First-principles data

Formula & Symmetry & System & Method & Mean Al–Si distance over 4 neighbors of the defect Al atom in a 64-site cell with one k-point [Å] \\
\hline
diamond cubic silicon & Fd-3m & interstitial Al atom, q = +2, point group Td & HSE06 at r²SCAN's lattice & 2.478 \\